DFT results

[LDA] Ga2AlAs2Sb [Cm] (remark: doubtful: the gap is so narrow that the bands may be inverted): average electron effective mass = 0.04 m_0